First-principles data

Crystal; System; Theory; Remark; Result
R3m-phase InGaZnO4 doped on the Ga site at Ti/(Ti + Ga) = 11.1 at.% (1.4×10²¹ Ti atoms/cm³); crystal with Ga and Zn in separate layers, periodic array of neutral dopants, at the undoped r2SCAN lattice, no spin-orbit coupling; HSE06 on r²SCAN geometries; not checked against measurements; electron–dopant scattering potential (rms matrix element × cell volume) for states 0.73 Å⁻¹ apart and 1.51 eV from the band edge 95 eV Å³
GaN (P63mc) with S on 2.78% of the N sites (1.2×10²¹ cm⁻³); periodic array of neutral dopants, at the undoped r2SCAN lattice, no spin-orbit coupling; HSE06 on r²SCAN geometries; not checked against measurements; electron–dopant scattering potential (rms matrix element × cell volume) for states 0.61 Å⁻¹ apart and 1.21 eV from the band edge 46 eV Å³
4H-SiC (P63mc) with P on 1.56% of the C sites (7.6×10²⁰ cm⁻³); periodic array of neutral dopants, site beside 4 Si (hexagonal), at the undoped r2SCAN lattice, site symmetry 3m, no spin-orbit coupling; LAK on r²SCAN geometries; "not checked against measurements; another form is close in energy, and other methods may prefer it"; electron–dopant scattering potential (rms matrix element × cell volume) for states 1.18 Å⁻¹ apart and 0.00 eV from the band edge 96 eV Å³
R3m-phase InGaZnO4 doped on the Zn site at Be/(Be + Zn) = 11.1 at.% (1.4×10²¹ Be atoms/cm³); crystal with Ga and Zn in separate layers, periodic array of neutral dopants, at the undoped r2SCAN lattice, no spin-orbit coupling; r2SCAN; not checked against measurements; electron–dopant scattering potential (rms matrix element × cell volume) for states 0.73 Å⁻¹ apart and 1.51 eV from the band edge 18 eV Å³
Si:C (Fd-3m, [C] = 7.7×10²⁰ cm⁻³, 1.56% of Si sites); periodic array of neutral dopants, at the undoped r2SCAN lattice, no spin-orbit coupling; LAK on r²SCAN geometries; not checked against measurements; electron–dopant scattering potential (rms matrix element × cell volume) for states 0.58 Å⁻¹ apart and 0.04 eV from the band edge 24 eV Å³
Bi-doped InP (F-43m, 6.25% of P sites substituted, 1.2×10²¹ cm⁻³); periodic array of neutral dopants, at the undoped r2SCAN+rVV10 lattice, no spin-orbit coupling; r2SCAN; not checked against measurements; electron–dopant scattering potential (rms matrix element × cell volume) for states 1.07 Å⁻¹ apart and 0.81 eV from the band edge 28 eV Å³
Si-site-doped SiGe (F-43m) with 3.7×10²⁰ P atoms per cm³ (1.56% of that sublattice); ordered alloy, periodic array of neutral dopants, at the undoped r2SCAN lattice, no spin-orbit coupling; LAK on r²SCAN geometries; not checked against measurements; electron–dopant scattering potential (rms matrix element × cell volume) for states 0.57 Å⁻¹ apart and 0.04 eV from the band edge 11 eV Å³
Sn-doped Si3Ge (P-4m2, 2.08% of Si sites substituted, 7.5×10²⁰ cm⁻³); ordered alloy, periodic array of neutral dopants, site beside 2 Si and 2 Ge, at the undoped r2SCAN lattice, site symmetry mm2, no spin-orbit coupling; HSE06 on r²SCAN geometries; "not checked against measurements; another form is close in energy, and other methods may prefer it"; electron–dopant scattering potential (rms matrix element × cell volume) for states 0.57 Å⁻¹ apart and 0.21 eV from the band edge 17 eV Å³
Si3Ge (P-4m2) with Sb on 2.08% of the Si sites (7.5×10²⁰ cm⁻³); ordered alloy, periodic array of neutral dopants, site beside 2 Si and 2 Ge, at the undoped r2SCAN lattice, site symmetry mm2, no spin-orbit coupling; r2SCAN; "not checked against measurements; another form is close in energy, and other methods may prefer it"; electron–dopant scattering potential (rms matrix element × cell volume) for states 0.57 Å⁻¹ apart and 0.21 eV from the band edge 7 eV Å³
Sb-substituted 4H-SiC (P63mc, 2.08% of Si atoms replaced, dopant density 1.0×10²¹ cm⁻³); periodic array of neutral dopants, site beside 4 C (hexagonal), at the undoped r2SCAN lattice, site symmetry 3m, no spin-orbit coupling; HSE06 on r²SCAN geometries; "not checked against measurements; another form is close in energy, and other methods may prefer it"; electron–dopant scattering potential (rms matrix element × cell volume) for states 1.18 Å⁻¹ apart and 0.00 eV from the band edge 15 eV Å³
SnO2 (P42/mnm) with a substitutional tantalum concentration of 1.7×10²¹ cm⁻³ (6.25% of the tin positions); periodic array of neutral dopants, at the undoped r2SCAN lattice, no spin-orbit coupling; HSE06 on r²SCAN geometries; not checked against measurements; electron–dopant scattering potential (rms matrix element × cell volume) for states 0.82 Å⁻¹ apart and 1.90 eV from the band edge 48 eV Å³
P63mc phase of GaN incorporating 2.7×10²¹ Si atoms per cm³ in place of 6.25% of its Ga atoms; periodic array of neutral dopants, at the undoped r2SCAN lattice, no spin-orbit coupling; r2SCAN; not checked against measurements; electron–dopant scattering potential (rms matrix element × cell volume) for states 0.61 Å⁻¹ apart and 1.21 eV from the band edge 33 eV Å³
Ge (Fd-3m) with As on 0.463% of the Ge sites (2.0×10²⁰ cm⁻³); periodic array of neutral dopants, at the undoped r2SCAN lattice, no spin-orbit coupling, conduction band edge taken at L; TASK on r²SCAN geometries; not checked against measurements; electron–dopant scattering potential (rms matrix element × cell volume) for states 1.11 Å⁻¹ apart and 0.03 eV from the band edge 120 eV Å³
InGaZnO4 (R3m) with [Sn_In] = 4.9×10²⁰ cm⁻³ (4% of all In sites); crystal with Ga and Zn in separate layers, periodic array of neutral dopants, at the undoped r2SCAN lattice, no spin-orbit coupling; LAK on r²SCAN geometries; not checked against measurements; electron–dopant scattering potential (rms matrix element × cell volume) for states 0.50 Å⁻¹ apart and 0.80 eV from the band edge 77 eV Å³
As-site-doped InAs (F-43m) with 2.8×10²⁰ S atoms per cm³ (1.56% of that sublattice); periodic array of neutral dopants, at the undoped r2SCAN+rVV10 lattice, no spin-orbit coupling; r2SCAN; not checked against measurements; electron–dopant scattering potential (rms matrix element × cell volume) for states 0.45 Å⁻¹ apart and 1.25 eV from the band edge 110 eV Å³
Ge-site-doped SiGe (F-43m) with 7.3×10²⁰ Sb atoms per cm³ (3.12% of that sublattice); ordered alloy, periodic array of neutral dopants, at the undoped r2SCAN lattice, no spin-orbit coupling; HSE06 on r²SCAN geometries; not checked against measurements; electron–dopant scattering potential (rms matrix element × cell volume) for states 0.57 Å⁻¹ apart and 0.04 eV from the band edge 3 eV Å³
SnO2 (P42/mnm) with Cl on 1.04% of the O sites (5.7×10²⁰ cm⁻³); periodic array of neutral dopants, at the undoped r2SCAN lattice, site symmetry mm2, no spin-orbit coupling; LAK on r²SCAN geometries; "not checked against measurements; another form is close in energy, and other methods may prefer it"; electron–dopant scattering potential (rms matrix element × cell volume) for states 0.57 Å⁻¹ apart and 1.07 eV from the band edge 59 eV Å³
Ge:As (Fd-3m, [As] = 3.4×10²⁰ cm⁻³, 0.781% of Ge sites); periodic array of neutral dopants, at the undoped r2SCAN lattice, no spin-orbit coupling, conduction band edge taken at L; LAK on r²SCAN geometries; not checked against measurements; electron–dopant scattering potential (rms matrix element × cell volume) for states 0.96 Å⁻¹ apart and 0.02 eV from the band edge 150 eV Å³
Ge-substituted 4H-SiC (P63mc, 2.08% of Si atoms replaced, dopant density 1.0×10²¹ cm⁻³); periodic array of neutral dopants, site beside 4 C (hexagonal), at the undoped r2SCAN lattice, site symmetry 3m, no spin-orbit coupling; r2SCAN; "not checked against measurements; another form is close in energy, and other methods may prefer it"; electron–dopant scattering potential (rms matrix element × cell volume) for states 1.18 Å⁻¹ apart and 0.00 eV from the band edge 10 eV Å³
hexagonal GaN (P63mc) in which S substitutes for 1.39% of the N (dopant concentration 6.1×10²⁰ cm⁻³); periodic array of neutral dopants, at the undoped r2SCAN lattice, no spin-orbit coupling; TASK on r²SCAN geometries; not checked against measurements; electron–dopant scattering potential (rms matrix element × cell volume) for states 0.40 Å⁻¹ apart and 0.65 eV from the band edge 74 eV Å³
SiGe (F-43m) with N on 3.7% of the Si sites (8.7×10²⁰ cm⁻³); ordered alloy, periodic array of neutral dopants, at the undoped r2SCAN lattice, no spin-orbit coupling; TASK on r²SCAN geometries; not checked against measurements; electron–dopant scattering potential (rms matrix element × cell volume) for states 1.07 Å⁻¹ apart and 0.12 eV from the band edge 32 eV Å³
Sn-doped SiGe (F-43m, 6.25% of Ge sites substituted, 1.5×10²¹ cm⁻³); ordered alloy, periodic array of neutral dopants, at the undoped r2SCAN lattice, no spin-orbit coupling; r2SCAN; not checked against measurements; electron–dopant scattering potential (rms matrix element × cell volume) for states 1.13 Å⁻¹ apart and 0.07 eV from the band edge 17 eV Å³
P63mc phase of ZnO incorporating 2.6×10²¹ Ga atoms per cm³ in place of 6.25% of its Zn atoms; periodic array of neutral dopants, at the undoped r2SCAN lattice, no spin-orbit coupling; LAK on r²SCAN geometries; not checked against measurements; electron–dopant scattering potential (rms matrix element × cell volume) for states 0.60 Å⁻¹ apart and 1.05 eV from the band edge 45 eV Å³